compound; space group; system; functional; remark; result
InGaZnO4 (indium gallium zinc oxide); P2/m; Al–N defect pair (AlZn–NO), Ga and Zn ordered in rows, charge 0, on the O site with 2 Ga at 1.89 to 1.90 Å and 2 Zn at 1.99 to 2.34 Å, atom: Ga with 1 N at 1.89 Å and 3 O at 1.89 to 1.90 Å, 1.9 Å from the defect; r²SCAN ΔSCF; such values missed their lab check, which had only other elements; "ΔE_B(Ga 2p) relative to the perfect crystal -0.30 eV; Ga 2p initial-state CLS vs. defect-free bulk -0.16 eV; final-state term of the Ga 2p CLS (referenced to the defect-free bulk) -0.14 eV"
α-cristobalite SiO2(101) at a single-silanol coverage of 4.9 groups/nm²; -; "etch step (*O)2Si(OH)2 + HF(g) → (*O)SiF(OH)2 + *OH (HF breaking the Si-O back bond; once the site has reacted with 1 H2O), simulation box with 1.63 nm² in-plane area"; r²SCAN+rVV10; this method missed its lab check on barriers; "ΔE‡ relative to the adsorbed reactants 1.37 eV; transition state energy E_TS referenced to the free reactants 0.69 eV; activation energy of the reverse reaction 1.16 eV"
NiSi (nickel silicide); Pnma; interstitial F atom (F_i); r²SCAN; a host atom left its site as it relaxed; "relaxation volume in a 192-site supercell 15.6 Å³; shortest defect–Si distance 1.63 angstrom; Q_Bader(F), defect atom -0.93 e"
wurtzite-type Al0.75Sc0.25N with magnesium substituted on 8.33% and hafnium on 8.33% of the cation sites; -; fully relaxed, single Al28Sc12Hf4Mg4N48 SQS, single domain; HSE06; the same calculation in r2SCAN+rVV10 missed its lab check; "d33 29.7 pm/V; d31 -10.6 pm/V; d15 -2.3 pm/V; substrate-clamped piezoelectric response d33,f along c 14.69 pm/V"
a-Al2O3 with a surface OH coverage of 7.2 per nm²; -; reaction benzotriazole → C6H4N3* + H* (by N-H scission), lateral cell area 1.11 nm², under 10 Pa of gas; transition-state theory on HSE06-D3(BJ)//r²SCAN+rVV10; "r2SCAN+rVV10 missed its lab check on sticking probabilities; a higher saddle may lie on the way; includes a surface proton's move; one patch of a glass that a learned potential made; other bonds change too; the slab has a lower form; with estimated vibrations"; log10 of the surface reaction rate constant relative to the adsorbed state, k in s⁻¹, T = 250 °C 7.8
lone Cu adatom on the Pd-alloyed Co(0001) surface, with Pd in 25% of top-layer sites; -; -; r²SCAN+rVV10; "not checked against measurements; the added element's arrangement is assumed"; E_a for hopping along the fast-diffusion direction 0.355 eV
Si(111), with one H on each top Si atom; -; etch step (*Si)SiH2(OH) → *Si(OH) + SiH2(g) (SiH2 leaving), 1.15 nm² cell; rev-vdW-DF2//r²SCAN+rVV10; "r2SCAN+rVV10 missed its lab check on barriers; the products lie above the transition state; the saddle covers only part of the step"; activation energy 1.80 eV
gas-phase dissociation MoCpMe(CO)3 → MoMe(CO)3 + Cp; -; -; r²SCAN-D4//ωB97X-D3(BJ); not checked against measurements; energy required to break the bond at T = 0 K 3.79 eV
OH-terminated m-HfO2(-111) (terminal OH: 2.3 nm⁻², bridging OH: 2.3 nm⁻²); -; "O atom (in C2H7HfO3; bonded to C and Hf, and to Hf of the surface; one of 2 alike) of the adsorbed product of the step O-Hf(OMe)3* + H2O → O-Hf(OH)(OMe)2* + MeOH (earlier: Hf(OMe)4 monomer binds at O-H and loses OMe as MeOH), adsorbed at an areal density of 0.76/nm²"; r²SCAN ΔSCF on r²SCAN+rVV10 geometries; "its lab check passed, but had no case like this; the product may have lower forms"; "binding energy E_b of the oxygen 1s level with respect to the vacuum level of the surface without adsorbates (calibrated to one measured line) 536.94 eV; O 1s chemical shift referenced to the substrate's own O 1s line 1.73 eV; initial-state part of BE(O 1s) − BE(substrate O 1s) 0.91 eV; O 1s core-level shift from the substrate line (final-state part only) 0.82 eV"
Ru; P6_3/mmc; Mg substituting for Ru at the basal ⟨a⟩ edge dislocation, dislocation with 1/3⟨11-20⟩ Burgers vector on the (0001) slip plane, line parallel to ⟨1-100⟩, supercell length 9.3 Å per defect along the line; r²SCAN on PBEsol geometries; this method missed its lab check in other metals; dislocation binding energy E_b (E_b > 0 means attraction) 1.72 eV
gaseous MoO2; -; name: molybdenum dioxide; r²SCAN-D4//ωB97X-D3(BJ); not checked against measurements; "vertical ionization energy 8.77 eV; vertical electron affinity (VEA) 1.67 eV; adiabatic electron affinity 1.97 eV; anion vertical electron detachment energy (VEDE) 2.23 eV"
aqueous [La(C2H6O7P2)(H2O)6]⁺; -; "square antiprismatic, singlet, ligand bound by 2 phosphoryl O, protonated at alcohol O and phosphoryl O ×2; ligand, in any protonation state: 1-hydroxyethane-1,1-diphosphonate"; B3LYP-D4/C-PCM with no outer waters; -; "length of the O–H bond to the most positive H atom 0.973 angstrom; ZPE 655.7 kJ mol⁻¹; coordination number of La 8"
thermal ALD of IrAl on Al/Ir-terminated IrAl(110) from Ir(EtCp)(cod), then Al(CH3)3; -; doses: 10 Pa for 2 s then 100 Pa for 10 s, with 5 s purges, cod: 1,5-cyclooctadiene; a mean-field microkinetic model on optB88-vdW//rev-vdW-DF2 (worse than guessing on published processes); "this model missed its lab check; the model has no sink for the precursor's carbon, so any that stays limits growth; no growth of IrAl, with solid C favoured; that may be false, as this functional puts deposition too far uphill"; "net Al loading per cycle at T = 100 °C 0.00 atoms/nm²; net Ir loading per cycle at T = 100 °C 0.00 atoms/nm²; net Al loading per cycle at T = 200 °C 0.00 atoms/nm²; net Ir loading per cycle at T = 200 °C 0.00 atoms/nm²"
La in place of Zr paired with a vacancy of O at the 180° domain wall on (100) in polar orthorhombic (Pca21) ZrO2; -; with the tetragonal pattern reversed and the polar layers in register, charge +1, defect at (0, 0, 0) and (0.25, -0.25, 0.25) of the non-polar parent's cell, 3-fold O site, one defect per 51 Å² of wall; r²SCAN+rVV10; "not checked against measurements; the wall slides freely from some places; uncorrected for its images' field, which can attract the wall"; binding energy between defect and domain wall, E_b > 0 for attraction 1.356 eV
β-Si3N4; -; interstitial Ti atom (Ti_i), total magnetic moment 3 μB for q = +1 and 2 μB for q = 0; HISS + one-dimensional multiphonon theory with HSE06 coupling; "one charge is never the lowest (negative U); the carrier changes its orbital on the way; from an extrapolated curve; other routes probably dominate; such values missed their lab check badly, and real capture can be far faster"; direct multiphonon-emission cross section for conduction-band electron capture at 300 K, q = +1 1.1e-17 cm²